Formula & Space group & Method & Lowest zone-center optical phonon frequency (negative if imaginary) [1/cm] \\
\hline
ZnAgCu & P3m1, trigonal & SevenNet-l3i5 (machine-learned potential) & 65.56 \\